{"compound": "PdNiCu₂(112̄0)", "space_group": "R3̄m", "system": "slab thickness = 5.2 Å", "method": "v2-sregTM", "DOS within ~0.2 eV of E_F [states/eV per atom]": 0.740, "spin polarisation of the electronic states near the Fermi level [%]": -52.57, "largest on-site spin moment [μB]": 0.664}
{"compound": "SnGe₅", "space_group": "P3̄m1", "method": "LDA", "remark": "doubtful", "DOS within ~0.4 eV of E_F [states/eV per atom]": 0.124}
{"compound": "CsLiFeS2", "space_group": "Cmme", "system": "As substituting for S, 1 in 12", "method": "HSE06", "remark": "doubtful: the cells may be in different spin or electronic states, so their differences needn't come from the stated change", "energy of substitution [eV]": 1.69}
{"compound": "GeAl₂O₄", "space_group": "Ama2", "system": "Si_Al defect, site fraction 1/12", "method": "r2SCAN+rVV10", "computed largest spacing between adjacent energy levels near the Fermi level [eV]": 3.005, "computed ε(lowest unoccupied) − ε(highest occupied) [eV]": 1.091}